Calculated properties

crystal  symmetry  functional  remark  energy of mixing from Na2LiSb and Ag2LiSb in the P63/mmc structure [meV/atom]
AgLi2Na3Sb2  P3m1, #156  GGA-PBEsol  doubtful: the cell and its end members may not have kept one structure  8.013